compound; space group; functional; remark; bulk over shear modulus; longitudinal sound speed [km/s]; transverse sound speed [km/s]; mean sound speed [km/s]; Debye temperature [K]; minimum lattice thermal conductivity [W/(m K)]
ZrNi9Sn2; P4/mmm; DFT-r2SCAN; metallic, and in good metals electrons carry most of the heat; 2.12; 5.69; 3.06; 3.42; 437; 1.2